DFT results

Q: What does DFT-r2SCAN give for MgAg5Au4 (P-1)?
A: The density is 12.93 g/cc, the decomposition energy ΔEd (compound minus competing phases) is 25 meV/atom, the cohesive energy per atom is 3.14 eV per atom and the DOS at the Fermi level is 0.26 per eV per atom.